DFT results

tetragonal Rb3O4F (100) (I4/mmm, #139), 8.1 Å film
functional: r2SCAN
electronic density of states near the Fermi level (within about 0.2 eV): 1.545 states/eV per atom

Y3PtZn3Si2, (10-10)-oriented film, about 12 Å thick (on the ordered crystal's own axes), with Lu for the outermost Y
functional: AM05
electronic density of states near the Fermi level (within about 0.2 eV): 0.467 states/eV per atom

monoclinic AgAu3Sn (C2/c, #15)
functional: HISS
electronic density of states near the Fermi level (within about 0.2 eV): 0.212 states/eV per atom

orthorhombic Rh6NiAl5 (010) (Cmmm, #65), 12.6 Å film
functional: HISS
electronic density of states near the Fermi level (within about 0.2 eV): 0.195 states/eV per atom
spin polarization near the Fermi level: 5.19 %
maximum site-projected spin moment: 1.442 μB

tetragonal SnTe3 (110) (P4/mmm, #123), 12.6 Å film
functional: MS-PBEl
remark: doubtful
electronic density of states near the Fermi level (within about 0.2 eV): 0.423 states/eV per atom

tetragonal HfTi3Pd2 (110) (P4mm, #99), 8.8 Å film
functional: HSE06
electronic density of states near the Fermi level (within about 0.2 eV): 0.656 states/eV per atom

tetragonal Sc2NiAl4Si2 (101) (I4/mmm, #139), 7.8 Å film
functional: r2SCAN
electronic density of states near the Fermi level (within about 0.2 eV): 0.485 states/eV per atom

MgSc5Ir4 (P4/mmm), (101) surface, 12.3 Å film
functional: r2SCAN
electronic density of states near the Fermi level (within about 0.2 eV): 0.496 states/eV per atom

Sr2Pt2InSn3 (Cm), (010) surface, 4.4 Å film
functional: PBEsol
remark: doubtful
electronic density of states near the Fermi level (within about 0.2 eV): 0.502 states/eV per atom

tetragonal SrRuNiSi2 (100) (I-4m2, #119), 6.0 Å film
functional: HISS+SOC
electronic density of states near the Fermi level (within about 0.2 eV): 0.315 states/eV per atom

tetragonal MoCo3Al2 (P4/mmm, #123)
functional: PBEsol
electronic density of states near the Fermi level (within about 0.2 eV): 0.491 states/eV per atom
Hill-averaged shear modulus GH: 136.3 GPa
Hill Young's modulus EH: 339.6 GPa
second-order elastic constant C11: 397.6 GPa
second-order elastic constant C12: 119.8 GPa
second-order elastic constant C13: 159.7 GPa

rhombohedral Sc2SbTe (11-20) (R-3m, #166), 6.2 Å film
functional: r²SCAN+SOC
electronic density of states near the Fermi level (within about 0.2 eV): 0.535 states/eV per atom